Calculated properties

* Mo_Ni at the Σ3 (111)[11̄0] STGB in CsCl-type NiAl, 0.57 nm² per solute atom: DFT-r2SCAN (remark: not checked against measurements) segregation energy from a substitutional site in bulk NiAl (negative if bound) (most stable site) -0.27 eV
* interfacial Ti replacing Ni in the CSL-matched NiAl(110)/AlN(0001̄) interface with N-terminated wurtzite AlN, solute coverage 1 atom per 0.93 nm², 8:11 coincidence cell, 12.4° rotation, AlN strained 3.7% and -2.7%: DFT-PBEsol (remark: not checked against measurements; an idealized interface, with no sites tried inside the AlN) segregation energy from a substitutional site in bulk NiAl (negative if bound) (most stable site) -2.00 eV